| formula | symmetry | case | method | remark | result |
|---|---|---|---|---|---|
| ZnO | F-43m | +1.6% biaxial strain in the (110) plane, other dimensions held | r2SCAN | - | total energy per atom referenced to zero strain 6.393 meV atom⁻¹; mean biaxial stress (tension positive) 5.181 GPa |
| CsRb5Au2Br4 | C2/m | under biaxial strain of -1.5% in the (001) plane, other dimensions fixed | r²SCAN+D4 | - | total energy per atom referenced to zero strain 1.763 meV atom⁻¹; mean biaxial stress (tension positive) -0.460 GPa |
| cooperite (platinous sulfide) | - | under biaxial strain of -4.5% in the (100) plane, other dimensions fixed | GFN1-xTB (tight binding) | - | total energy per atom referenced to zero strain 90.07 meV atom⁻¹; mean biaxial stress (tension positive) -19.29 GPa |
| HgTl2PbCl4 | C2/m | biaxial ε_∥ = -1%, (100) plane | r2SCAN | - | total energy per atom referenced to zero strain 0.477 meV atom⁻¹; mean biaxial stress (tension positive) -0.246 GPa |
| Li3Sb | Fm-3m | +3% biaxial strain in the (001) plane | PBEsol | - | total energy per atom referenced to zero strain 4.089 meV atom⁻¹; mean biaxial stress (tension positive) 1.274 GPa |
| ordered Hg0.6Zn0.4Te | I-4m2 | +2.4% uniaxial deformation along [001], cell otherwise fixed | PBEsol | - | total energy per atom referenced to zero strain 3.269 meV atom⁻¹; tension-positive uniaxial stress 1.360 GPa |
| ordered ZnSe0.8Te0.2 | I-4m2 | biaxial ε_∥ = -2%, (100) plane | Stillinger-Weber (force field) | - | total energy per atom referenced to zero strain 7.778 meV atom⁻¹; mean biaxial stress (tension positive) -2.637 GPa |
| CoAu2CuSn2 | Immm | +1.5% uniaxial strain along [100] | PET-OMat-S (machine-learned potential) | not the ground state | total energy per atom referenced to zero strain 0.756 meV atom⁻¹; tension-positive uniaxial stress 0.881 GPa |
| Cu2InGaS4 | I-4 | under +1.8% shear between [001] and [110] | PBEsol | - | total energy per atom referenced to zero strain 0.877 meV atom⁻¹; τ_shear 0.801 GPa |
| C15 YbCo2 | - | biaxial ε_∥ = +3%, (001) plane | LDA | doubtful | total energy per atom referenced to zero strain 8.338 meV atom⁻¹; mean biaxial stress (tension positive) 3.517 GPa |
| RbScGeCl6 | P312 | -2.25% biaxial strain in the (10-10) plane | r²SCAN+rVV10 | - | total energy per atom referenced to zero strain 1.439 meV atom⁻¹; mean biaxial stress (tension positive) -0.346 GPa |
| CdHgSeTe | Pm | +1.6% uniaxial deformation along [001], cell otherwise fixed | MACE-MPA-0 (machine-learned potential) | - | total energy per atom referenced to zero strain 1.535 meV atom⁻¹; tension-positive uniaxial stress 0.902 GPa |
| GeSi3 | P-6m2 | -3% biaxial strain in the (0001) plane | GFN1-xTB (tight binding) | - | total energy per atom referenced to zero strain 23.95 meV atom⁻¹; mean biaxial stress (tension positive) -5.897 GPa |
| Ga6P2AsSb3 | P3m1 | uniaxial strain ε = +3.6% along [0001] | r²SCAN+SOC | - | total energy per atom referenced to zero strain 11.88 meV atom⁻¹; tension-positive uniaxial stress 4.201 GPa |
| YHBrI | P63mc | +2% uniaxial strain along [0001] | r²SCAN+D3(BJ) | - | total energy per atom referenced to zero strain 0.767 meV atom⁻¹; tension-positive uniaxial stress 0.472 GPa |
| chalcopyrite MgSiP2 | I-42d | +2% uniaxial strain along [110], other dimensions held | PBEsol | - | total energy per atom referenced to zero strain 3.146 meV atom⁻¹; tension-positive uniaxial stress 2.409 GPa |
| SiSe2 | I-42d | +3.6% biaxial strain in the (001) plane | OFR2 | - | total energy per atom referenced to zero strain 3.708 meV atom⁻¹; mean biaxial stress (tension positive) 0.720 GPa |
| CsRbAgSb | Ama2 | +1.5% biaxial strain in the (001) plane | r2SCAN | - | total energy per atom referenced to zero strain 1.994 meV atom⁻¹; mean biaxial stress (tension positive) 0.515 GPa |
| chalcopyrite copper indium ditelluride | - | biaxial ε_∥ = -1%, (110) plane | PBEsol+D3 | - | total energy per atom referenced to zero strain 1.772 meV atom⁻¹; mean biaxial stress (tension positive) -0.946 GPa |
| Ag2BiAsO6 | C2 | +2.4% uniaxial strain along [100] | LDA | - | total energy per atom referenced to zero strain 3.312 meV atom⁻¹; tension-positive uniaxial stress 3.368 GPa |
| cassiterite (tin(IV) oxide) | - | uniaxial strain ε = -3% along [001] | MACE-MPA-0 (machine-learned potential) | - | total energy per atom referenced to zero strain 9.768 meV atom⁻¹; tension-positive uniaxial stress -8.409 GPa |
| černýite (copper cadmium tin sulphide) | - | +2.4% uniaxial deformation along [001], cell otherwise fixed | r2SCAN | - | total energy per atom referenced to zero strain 3.358 meV atom⁻¹; tension-positive uniaxial stress 2.094 GPa |
| HfSi5C6 | R3 | biaxial ε_∥ = +1.5%, (0001) plane | r2SCAN | - | total energy per atom referenced to zero strain 7.861 meV atom⁻¹; mean biaxial stress (tension positive) 7.389 GPa |
| rutile germanium(IV) oxide | - | under +4.5% shear between [001] and [110] | SOGGA11 | - | total energy per atom referenced to zero strain 8.663 meV atom⁻¹; τ_shear 6.447 GPa |
| two-layer pseudowollastonite (monocalcium silicate) | - | uniaxial strain ε = +1.2% along [001] | PET-MAD-S 1.6+D3(BJ) (machine-learned potential) | - | total energy per atom referenced to zero strain 0.680 meV atom⁻¹; tension-positive uniaxial stress 1.449 GPa |
| TiCr2 | Fd-3m | uniaxial strain ε = +0.5% along [111] | PET-OMat-S (machine-learned potential) | - | total energy per atom referenced to zero strain 0.175 meV atom⁻¹; tension-positive uniaxial stress 0.874 GPa |
| Ba2AuIn3 | Cm | +3% biaxial strain in the (001) plane | CHGNet 0.3.0 (machine-learned potential) | - | total energy per atom referenced to zero strain 4.118 meV atom⁻¹; mean biaxial stress (tension positive) 0.679 GPa |
| HfAg5 | P4/mmm | biaxial ε_∥ = +1%, (001) plane | optB88-vdW | doubtful | total energy per atom referenced to zero strain 1.187 meV atom⁻¹ |
| wurtzite Si0.5Ge0.5 | P63mc | under +2.4% shear between [11-20] and [0001] | GFN1-xTB (tight binding) | - | total energy per atom referenced to zero strain 1.230 meV atom⁻¹; τ_shear 0.709 GPa |
| orthorhombic AgCNS | Pnnm | biaxial ε_∥ = -3%, (001) plane | LDA | - | total energy per atom referenced to zero strain 4.305 meV atom⁻¹; mean biaxial stress (tension positive) -1.268 GPa |
| Ga5AlN6 | Cmmm | biaxial ε_∥ = +2%, (001) plane | PBEsol | - | total energy per atom referenced to zero strain 7.997 meV atom⁻¹; mean biaxial stress (tension positive) 6.635 GPa |
| Ir2SbAsSe2 | P21 | -2.25% uniaxial strain along [001], other dimensions held | r2SCAN | - | total energy per atom referenced to zero strain 9.915 meV atom⁻¹; tension-positive uniaxial stress -7.639 GPa |